First-principles data

HSE06 on r2SCAN geometries gives an O atom (bonded to 2 Ga and 2 Zn; 3.60 Å from the defect) at an O vacancy holding one H (charge +1; as H on metal; the missing O was bonded to 1 In and 2 Zn; nearest metals Zn at 1.9 Å, Zn at 1.9 Å, In at 2.8 Å, Ga at 3.2 Å and Ga at 3.4 Å) in amorphous In-Ga-Zn oxide (In:Ga:Zn = 1:1:2) (remark: such values missed their lab check; a learned potential made the glass) an electric quadrupole coupling constant C_Q of the O-17 nucleus of -1.43 MHz.